transition-state theory on optB88-vdW//r2SCAN+rVV10 (no better than guessing on published processes) gives the initial uptake of (ethylcyclopentadienyl)(pyrrolyl)ruthenium after the inhibitor aniline (100 Pa; a full layer wherever it stays) on clean ruthenium (0001) versus OH-terminated amorphous SiO2 (4.1 OH/nm²) (under 10 Pa of precursor) (remark: r2SCAN+rVV10 missed its lab check on sticking probabilities; first steps on ideal surfaces, not a film's selectivity; one patch of a glass that a learned potential made; the slab has a lower form; this approach missed its lab check on selectivity; uptake on Ru(0001) may be too high; uptake on SiO2 is rough) a log10[uptake rate on Ru(0001) / uptake rate on SiO2] at 150 °C of 0.0 and a log10[uptake rate on Ru(0001) / uptake rate on SiO2] at 350 °C of 2.1.